With r2SCAN meta-GGA, we obtain for PdYGe₂ (Cmcm, #63) an average interband ε₂ between 800 and 2500 nm of 32.
With r2SCAN meta-GGA, we obtain for GaCu₂CaGe (Imm2, #44) an average interband ε₂ between 800 and 2500 nm of 18.
With r2SCAN meta-GGA, we obtain for LaRh2SnAs (P4/nmm) an average interband ε₂ between 800 and 2500 nm of 30.
With r2SCAN meta-GGA, we obtain for La₅Si₃C (P6₃/mcm, #193) an average interband ε₂ between 800 and 2500 nm of 22.
Calculations on Zn₁₅Rh (P6̄m2, #187) with r2SCAN meta-GGA yield an average interband ε₂ between 800 and 2500 nm of 48.
With r2SCAN meta-GGA, we obtain for Sc4Rh3Al16 (P4/mmm) an average interband ε₂ between 800 and 2500 nm of 34.
With r2SCAN meta-GGA, we obtain for Al₂In₂Ba (P4/nmm, #129) an average interband ε₂ between 800 and 2500 nm of 24.
With r2SCAN meta-GGA, we obtain for Mo₄W₅ (C2/m, #12) an average interband ε₂ between 800 and 2500 nm of 21.
With r2SCAN meta-GGA, we obtain for Ag₂Nb₃ (I4/mmm, #139) an average interband ε₂ between 800 and 2500 nm of 39.
With r2SCAN meta-GGA, we obtain for Sc5MgP6 (C2/m) an average interband ε₂ between 800 and 2500 nm of 13.
With r2SCAN meta-GGA, we obtain for NiCo₅Ti₄ (P4/mmm, #123) an average interband ε₂ between 800 and 2500 nm of 29.
With r2SCAN meta-GGA, we obtain for Ir₃Rh₂Ba₂B₄ (Fmmm, #69) an average interband ε₂ between 800 and 2500 nm of 20.